Relaxed structures from a DFT study of Ga at the coincidence interface of Ru(0001) with O-terminated α-quartz SiO2(0001)

They can include metastable forms and reference structures, such as a clean host or a free molecule. Learned potentials proposed many of the starting structures, and made any amorphous part.

A periodic cell (GaO48Ru91Si20), relaxed in r2SCAN with the first 25 atoms held:
160
Lattice="9.4652 2.342 0 -6.7608 7.0261 0 0.3336 -0.0335 25.4261" pbc="T T T"
Si 2.09 1.326 21.896
Si 6.592 3.058 21.914
Si 3.557 6.033 21.892
Si -1.089 5.077 21.99
O 6.552 4.449 22.728
O 3.452 4.636 22.679
O 1.813 2.608 22.83
O -4.709 7.048 22.891
O 6.249 1.89 23.028
O -1.665 6.231 23.013
O 3.222 7.204 22.991
O -0.812 3.856 23.058
Ru -3.401 7.061 24.588
Ru -0.599 7.055 24.646
Ru 7.449 2.318 24.739
Ru -0.624 2.4 24.715
Ru 2.076 2.408 24.726
Ru 4.856 2.367 24.683
Ru -1.95 4.682 24.677
Ru 0.694 4.678 24.705
Ru 3.458 4.68 24.659
Ru 6.185 4.686 24.655
Ru 2.101 7.044 24.679
Ru -5.979 7.071 24.673
Ru 4.692 7.06 24.674
Ru 1.762 0.832 1.286
Ru -2.32 3.179 1.298
Ru 0.399 3.175 1.32
Ru 3.114 3.179 1.3
Ru 5.805 3.202 1.313
Ru 8.521 3.175 1.291
Ru -3.663 5.537 1.26
Ru -0.962 5.54 1.282
Ru 1.751 5.519 1.275
Ru 4.46 5.525 1.275
Ru -2.302 7.857 1.274
Ru 0.398 7.863 1.323
Ru 3.085 7.872 1.302
Ru -0.959 2.401 3.439
Ru 1.757 2.401 3.423
Ru 4.45 2.402 3.425
Ru 7.163 2.412 3.436
Ru -2.32 4.749 3.41
Ru 3.102 4.748 3.428
Ru 0.403 4.753 3.417
Ru 5.796 4.756 3.425
Ru -6.362 7.094 3.43
Ru -3.654 7.089 3.417
Ru -0.957 7.09 3.423
Ru 1.75 7.08 3.426
Ru 4.454 7.087 3.424
Ru 1.752 0.842 5.569
Ru -2.311 3.188 5.558
Ru 0.397 3.188 5.561
Ru 3.103 3.188 5.555
Ru 5.801 3.185 5.57
Ru 8.51 3.182 5.559
Ru -3.663 5.528 5.559
Ru -0.957 5.529 5.554
Ru 1.75 5.527 5.567
Ru 4.451 5.531 5.565
Ru -2.308 7.868 5.553
Ru 0.396 7.868 5.559
Ru 3.1 7.867 5.571
Ru 0.402 0.067 7.693
Ru -0.959 2.405 7.689
Ru 1.744 2.402 7.682
Ru 4.456 2.401 7.698
Ru 7.155 2.409 7.692
Ru 0.385 4.749 7.69
Ru 3.1 4.743 7.697
Ru 5.801 4.739 7.694
Ru -2.303 4.75 7.687
Ru -3.66 7.097 7.68
Ru -0.96 7.094 7.69
Ru 1.746 7.093 7.697
Ru 4.447 7.089 7.703
Ru 1.773 0.834 9.844
Ru -2.301 3.18 9.804
Ru 0.376 3.172 9.81
Ru 3.11 3.187 9.824
Ru 8.507 3.194 9.808
Ru 1.766 5.52 9.818
Ru 4.438 5.511 9.824
Ru -3.66 5.555 9.811
Ru -0.954 5.553 9.838
Ru -2.305 7.852 9.844
Ru 0.381 7.866 9.823
Ru 3.103 7.862 9.833
Ru 5.796 3.163 9.863
Ru 0.371 0.093 11.83
Ru 1.712 2.411 11.835
Ru 7.202 2.422 11.85
Ru -2.35 4.717 11.82
Ru 0.421 4.706 11.806
Ru 5.819 4.773 11.833
Ru -0.976 2.401 11.881
Ru 4.428 2.462 11.928
Ru 3.039 4.714 11.892
Ru 1.676 7.045 11.867
Ru -3.656 7.097 11.902
Ru 4.526 7.057 11.87
Ru -0.894 7.086 11.98
O -3.522 3.991 13.433
O -2.266 7.948 13.47
O 1.438 4.398 13.627
O 0.569 6.887 13.745
O 9.034 2.265 13.8
O 3.949 3.368 13.753
O -1.113 2.418 13.909
Ga 3.186 7.664 13.895
Si 4.455 2.123 14.647
Si 1.123 5.627 14.622
Si -0.41 1.262 14.754
O -4.791 5.832 14.83
Si -3.7 4.659 14.921
O 1.102 1.613 15.187
O 5.926 2.507 15.194
O 2.551 6.3 15.268
O -2.297 5.222 15.448
O 3.571 1.647 15.911
O 0.265 5.154 15.895
O 5.113 5.864 15.903
O 8.336 3.043 16.092
Si 2.063 1.44 16.471
Si 6.848 2.6 16.514
Si 3.627 5.965 16.53
Si -1.185 4.951 16.585
O 3.197 4.557 17.126
O -1.395 3.463 17.159
O 0.069 8.161 17.18
O -4.823 7.082 17.27
O 1.652 2.566 17.558
O 6.408 3.721 17.592
O 3.483 7.115 17.628
O -1.358 6.027 17.772
Si -2.225 2.603 18.261
Si 2.336 3.818 18.282
Si -0.754 7.409 18.347
Si -5.491 6.124 18.376
O 4.781 1.28 18.87
O 1.206 4.79 18.897
O 6.119 5.862 18.957
O 2.641 9.083 19.044
O -1.156 2.087 19.349
O 3.308 3.372 19.473
O -4.36 5.828 19.498
O 0.289 7.142 19.547
Si -0.426 0.871 20.118
Si 4.297 2.252 20.067
Si 1.134 5.885 20.093
Si -3.566 4.579 20.153
O 2.618 6.249 20.578
O 0.975 1.349 20.732
O 5.559 3.026 20.684
O -2.11 4.949 20.755
O 3.546 1.375 21.186
O 8.061 2.709 21.298
O 0.373 5.344 21.397
O 5.05 6.303 21.352

A slab (GaO48Ru90Si20), relaxed in r2SCAN with the first 25 atoms held:
159
Lattice="9.4652 2.342 0 -6.7608 7.0261 0 0 0 37.14" pbc="T T F"
Si 2.09 1.326 15.209
Si 6.592 3.058 15.228
Si 3.557 6.033 15.206
Si -1.089 5.077 15.303
O 6.552 4.449 16.041
O 3.452 4.636 15.992
O 1.813 2.608 16.143
O -4.709 7.048 16.205
O 6.249 1.89 16.342
O -1.665 6.231 16.326
O 3.222 7.204 16.305
O -0.812 3.856 16.372
Ru -3.401 7.061 17.901
Ru -0.624 2.4 18.028
Ru 2.076 2.408 18.04
Ru 4.856 2.367 17.996
Ru -1.95 4.682 17.99
Ru 0.694 4.678 18.018
Ru 3.458 4.68 17.973
Ru 6.185 4.686 17.969
Ru 2.101 7.044 17.993
Ru -5.979 7.071 17.987
Ru -0.599 7.055 17.959
Ru 4.692 7.06 17.988
Ru 7.449 2.318 18.052
O -1.026 1.631 6.495
O 3.566 2.668 6.601
O -4.173 4.883 6.569
O 0.579 6.058 6.557
O -0.002 7.232 7.496
O -1.491 2.722 7.588
O 3.1 3.803 7.645
O -4.783 6.004 7.558
Si -0.612 1.43 8.045
Si 4.045 2.576 8.145
Si -3.844 4.814 8.149
Si 0.9 6.045 8.141
O 0.887 1.58 8.557
O 5.557 2.834 8.573
O -2.418 5.2 8.748
O 2.344 6.384 8.729
O 8.149 2.682 8.994
O 4.934 6.063 9.122
O 3.421 1.505 9.178
O 0.187 5.011 9.155
Si 6.694 2.539 9.673
Si 1.921 1.338 9.765
Si -1.275 4.87 9.83
Si 3.469 5.97 9.804
O -0.182 8.071 10.274
O -1.436 3.368 10.4
O 3.211 4.478 10.377
O -4.976 6.907 10.441
O 1.65 2.444 10.917
O 6.555 3.591 10.897
O -1.415 5.908 11.068
O 3.397 6.967 11.07
Si 2.361 3.744 11.549
Si -2.2 2.537 11.561
Si -0.809 7.32 11.563
Si -5.544 6.021 11.675
O 1.245 4.71 12.204
O -1.982 8.207 12.212
O 6.136 5.781 12.271
O 2.642 9.063 12.37
O -1.114 2.091 12.665
O 3.358 3.323 12.734
O -4.344 5.785 12.747
O 0.351 7.098 12.67
Si 1.144 5.862 13.34
Si -0.417 0.859 13.432
Si 4.316 2.205 13.368
Si -3.562 4.538 13.433
O 2.6 6.241 13.905
O 0.984 1.334 14.049
O 5.572 2.991 13.991
O -2.129 4.923 14.083
O 3.551 1.375 14.518
O 8.068 2.717 14.623
O 5.039 6.296 14.646
O 0.337 5.392 14.656
Ru -0.608 0.8 20.033
Ru 2.095 0.8 20.024
Ru -1.985 3.146 20.042
Ru 3.448 3.148 20.047
Ru -3.328 5.506 20.004
Ru -0.628 5.507 20.025
Ru 2.084 5.487 20.019
Ru 4.795 5.492 20.021
Ru -1.966 7.826 20.02
Ru 3.419 7.84 20.044
Ru 0.734 3.143 20.063
Ru 6.14 3.17 20.057
Ru 0.733 7.832 20.069
Ru -0.623 2.37 22.181
Ru 2.09 2.371 22.17
Ru 4.785 2.37 22.168
Ru 7.499 2.38 22.183
Ru -1.985 4.719 22.16
Ru 0.738 4.719 22.169
Ru 3.437 4.716 22.174
Ru 6.13 4.727 22.174
Ru 2.083 7.05 22.17
Ru -6.028 7.064 22.193
Ru -3.321 7.056 22.162
Ru -0.622 7.058 22.171
Ru 4.791 7.056 22.163
Ru -0.617 0.811 24.318
Ru 2.086 0.811 24.321
Ru -1.972 3.158 24.317
Ru 0.732 3.156 24.332
Ru 3.438 3.157 24.317
Ru 6.138 3.156 24.322
Ru -3.326 5.498 24.326
Ru -0.622 5.496 24.314
Ru 2.084 5.494 24.318
Ru 4.788 5.498 24.317
Ru -1.971 7.838 24.318
Ru 0.731 7.838 24.329
Ru 3.438 7.838 24.32
Ru -0.621 2.377 26.449
Ru 2.084 2.377 26.448
Ru -3.322 7.058 26.445
Ru 2.084 7.06 26.445
Ru 4.79 7.059 26.447
Ru 4.791 2.374 26.455
Ru 7.491 2.373 26.45
Ru -1.977 4.718 26.455
Ru 0.732 4.712 26.455
Ru 3.436 4.717 26.458
Ru 6.141 4.719 26.453
Ru -6.027 7.059 26.463
Ru -0.617 7.062 26.455
Ru -0.612 0.807 28.553
Ru 2.075 0.81 28.553
Ru 3.441 3.147 28.59
Ru -1.972 3.157 28.591
Ru 0.73 3.157 28.594
Ru 6.145 3.166 28.591
Ru -3.322 5.499 28.595
Ru -0.622 5.498 28.585
Ru 2.083 5.498 28.589
Ru 4.778 5.498 28.589
Ru -1.971 7.838 28.592
Ru 0.731 7.836 28.593
Ru 3.437 7.851 28.556
Ru -0.641 2.388 30.643
Ru 2.095 2.395 30.641
Ru 4.836 2.38 30.635
Ru 7.471 2.375 30.641
Ru -1.953 4.691 30.641
Ru 0.747 4.746 30.641
Ru 3.414 4.675 30.637
Ru 6.113 4.758 30.635
Ru 2.084 7.039 30.641
Ru 4.797 7.044 30.642
Ru -3.302 7.069 30.643
Ru -0.654 7.057 30.641
Ga -6.029 7.063 30.852

A slab (GaO48Ru91Si20), relaxed in r2SCAN with the first 25 atoms held:
160
Lattice="9.4652 2.342 0 -6.7608 7.0261 0 0 0 37.14" pbc="T T F"
Si 2.09 1.326 15.209
Si 6.592 3.058 15.228
Si 3.557 6.033 15.206
Si -1.089 5.077 15.303
O 6.552 4.449 16.041
O 3.452 4.636 15.992
O 1.813 2.608 16.143
O -4.709 7.048 16.205
O 6.249 1.89 16.342
O -1.665 6.231 16.326
O 3.222 7.204 16.305
O -0.812 3.856 16.372
Ru -3.401 7.061 17.901
Ru -0.624 2.4 18.028
Ru 2.076 2.408 18.04
Ru 4.856 2.367 17.996
Ru -1.95 4.682 17.99
Ru 0.694 4.678 18.018
Ru 3.458 4.68 17.973
Ru 6.185 4.686 17.969
Ru 2.101 7.044 17.993
Ru -5.979 7.071 17.987
Ru -0.599 7.055 17.959
Ru 4.692 7.06 17.988
Ru 7.449 2.318 18.052
O -1.027 1.626 6.494
O 3.566 2.668 6.601
O -4.174 4.885 6.569
O 0.578 6.059 6.556
O -0.003 7.232 7.497
O -1.491 2.718 7.587
O 3.099 3.803 7.646
O -4.783 6.005 7.56
Si -0.612 1.427 8.044
Si 4.044 2.576 8.145
Si -3.844 4.814 8.149
Si 0.9 6.045 8.141
O 0.887 1.577 8.555
O 5.556 2.835 8.574
O -2.418 5.199 8.748
O 2.343 6.384 8.729
O 8.149 2.68 8.995
O 4.933 6.062 9.121
O 3.421 1.505 9.177
O 0.186 5.009 9.153
Si 6.693 2.538 9.673
Si 1.921 1.337 9.764
Si -1.274 4.868 9.829
Si 3.468 5.97 9.804
O -0.185 8.07 10.273
O -1.436 3.366 10.4
O 3.21 4.478 10.376
O -4.975 6.907 10.442
O 1.648 2.444 10.915
O 6.555 3.589 10.899
O -1.414 5.905 11.068
O 3.397 6.967 11.07
Si 2.36 3.742 11.549
Si -2.2 2.536 11.561
Si -0.809 7.318 11.563
Si -5.544 6.021 11.675
O 1.245 4.707 12.207
O -1.981 8.202 12.215
O 6.137 5.781 12.271
O 2.642 9.063 12.37
O -1.114 2.092 12.666
O 3.359 3.32 12.732
O -4.344 5.784 12.748
O 0.354 7.096 12.668
Si 1.145 5.861 13.34
Si -0.417 0.859 13.432
Si 4.316 2.203 13.368
Si -3.562 4.538 13.433
O 2.6 6.24 13.905
O 0.984 1.334 14.049
O 5.572 2.991 13.991
O -2.129 4.922 14.083
O 3.552 1.375 14.518
O 8.068 2.717 14.623
O 5.039 6.296 14.646
O 0.337 5.394 14.656
Ru -0.61 0.801 20.035
Ru 2.095 0.8 20.028
Ru -1.986 3.145 20.041
Ru 3.448 3.147 20.046
Ru -3.329 5.505 20.004
Ru -0.628 5.506 20.025
Ru 2.084 5.487 20.018
Ru 4.794 5.493 20.019
Ru -1.967 7.826 20.02
Ru 3.419 7.839 20.046
Ru 0.734 3.143 20.063
Ru 6.14 3.17 20.056
Ru 0.732 7.831 20.069
Ru -0.623 2.37 22.184
Ru 2.091 2.371 22.173
Ru 4.784 2.37 22.169
Ru 7.498 2.381 22.184
Ru -1.985 4.717 22.158
Ru 0.738 4.72 22.168
Ru 3.438 4.716 22.174
Ru 6.13 4.726 22.176
Ru 2.083 7.048 22.176
Ru -6.029 7.063 22.182
Ru -3.321 7.057 22.164
Ru -0.624 7.056 22.17
Ru 4.789 7.054 22.17
Ru -0.619 0.812 24.32
Ru 2.086 0.809 24.324
Ru -1.972 3.156 24.316
Ru 0.73 3.155 24.319
Ru 3.436 3.157 24.316
Ru 6.14 3.154 24.321
Ru -3.327 5.499 24.316
Ru -0.622 5.495 24.309
Ru 2.085 5.495 24.32
Ru 4.786 5.5 24.319
Ru -1.974 7.836 24.318
Ru 0.731 7.839 24.319
Ru 3.436 7.837 24.327
Ru 4.789 2.374 26.447
Ru -1.971 4.716 26.448
Ru 0.728 4.716 26.449
Ru 6.141 4.715 26.448
Ru -3.324 7.058 26.449
Ru -0.624 7.059 26.448
Ru -0.621 2.376 26.454
Ru 2.086 2.378 26.45
Ru 7.492 2.373 26.453
Ru 3.437 4.716 26.453
Ru -6.029 7.054 26.463
Ru 2.089 7.061 26.46
Ru 4.783 7.062 26.461
Ru -0.627 0.812 28.583
Ru 2.089 0.819 28.582
Ru -1.973 3.159 28.586
Ru 0.73 3.155 28.587
Ru 3.44 3.156 28.598
Ru 6.139 3.153 28.598
Ru -3.321 5.503 28.585
Ru -0.619 5.497 28.586
Ru 2.087 5.493 28.582
Ru 4.79 5.491 28.582
Ru -1.974 7.842 28.599
Ru 0.725 7.841 28.582
Ru 3.436 7.838 28.607
Ru -0.626 2.369 30.634
Ru 2.078 2.38 30.636
Ru 4.788 2.377 30.64
Ru 7.484 2.377 30.638
Ru -1.976 4.726 30.633
Ru 0.741 4.715 30.634
Ru 3.438 4.71 30.639
Ru 6.146 4.72 30.637
Ru -3.32 7.064 30.638
Ru -0.621 7.055 30.636
Ru 2.011 7.02 30.66
Ru 4.861 7.015 30.663
Ru -6.027 7.145 30.662
Ga 3.437 7.84 32.541
